DFT results

Q: What does N12 give for TaCr2Mn (space group F-43m) (remark: without LO-TO splitting)?
A: The maximum zone-center phonon frequency (no LO-TO splitting) is 300 cm⁻¹.

Q: What does DFT (LDA) give for Mo₂RuNi (space group No. 139) (remark: doubtful: it includes the strain energy of another functional's geometry)?
A: The total energy with respect to the P4/mmm structure is 12.46 meV atom⁻¹.